First-principles data

- tantalum gallium carbide (Ta3Ga2C2) in P-3m1, (01-12) face: DFT (r2SCAN) surface energy 1.6 J m⁻²
- MgTiPt2 intermetallic in I4/mmm, (213) face: DFT (r2SCAN) surface energy 1.6 J m⁻²
- NiRhBi4 in P21/c, (111) surface, no spin: r2SCAN+rVV10 surface energy 0.7 J m⁻²
- lithium calcium magnesium fluoride (LiCa7Mg16F48) in P1, (110) face: DFT (r2SCAN) (remark: may be polar) surface energy 0.6 J m⁻²
- CdCu16Sr7Si8Se32 in C2, (010) face: DFT (r2SCAN) surface energy 0.2 J m⁻²
- TlMg7RhSn15O40 in Pm, (010) surface: DFT (r2SCAN) (remark: may be polar) surface energy 1.0 J m⁻²
- Ag2Ta2O7 in Fd-3m, (311) surface: DFT (r2SCAN) surface energy 1.0 J m⁻²
- B4As3P in Pmn21, (230) face: r2SCAN+rVV10 surface energy 1.6 J m⁻²